Calculated properties

crystal  symmetry  case  functional  remark  result
trigonal PbSi₁₁  P3m1  As-for-Si substitution (As_Si) (site 5 of 11), 1 in 44  DFT-PBE  -  density of states within about 0.4 eV of the Fermi level 0.147 states/eV per atom
rhombohedral PdIn  R3̄m  -  DFT-PBEsol  doubtful  density of states within about 0.4 eV of the Fermi level 0.378 states/eV per atom
TaMoSe₄  -  free-standing 2D crystal  DFT-r2SCAN  -  density of states within about 0.4 eV of the Fermi level 0.496 states/eV per atom
orthorhombic Si₇C₃Ge₄  Imm2  -  DFT-PBEsol  -  density of states within about 0.4 eV of the Fermi level 0.121 states/eV per atom
α-Ti  P63/mmc  -  DFT-PBE  -  density of states within about 0.4 eV of the Fermi level 1.257 states/eV per atom
orthorhombic Fe₃Co₄Ni₅  Pmmm  Ga-for-Ni substitution (Ga_Ni) (site 3 of 3), 20% Ga  DFT-PBEsol  -  density of states within about 0.4 eV of the Fermi level 0.953 states/eV per atom; spin polarisation near the Fermi level -49.59 %; net spin moment of the cell 15.86 μB; largest spin moment on one atom 2.684 μB
monoclinic Pb₃Ge₈Si₃  Cm  -  DFT-PBE  -  density of states within about 0.4 eV of the Fermi level 0.137 states/eV per atom
orthorhombic NbVN₂  Pmm2  -  DFT (LDA)  doubtful: the average over energy may be far from the value at the Fermi level itself, and can even change the other way  density of states within about 0.4 eV of the Fermi level 0.206 states/eV per atom
hexagonal ScRuP  P6̄2m  -  revTPSS  -  density of states within about 0.4 eV of the Fermi level 0.350 states/eV per atom
rhombohedral GaBSb₂  R3m  Si-for-Sb substitution (Si_Sb) (next to 3 B and 1 Ga), 1 in 14  DFT-r2SCAN  -  density of states within about 0.4 eV of the Fermi level 0.098 states/eV per atom
monoclinic PtPdSi₂  P2₁/m  neutral Pt-on-Pd antisite (Pt_Pd), 32-atom cell  SCAN  -  density of states within about 0.4 eV of the Fermi level 0.256 states/eV per atom
Ge3C  P3m1  -  DFT-PBE  -  density of states within about 0.4 eV of the Fermi level 0.158 states/eV per atom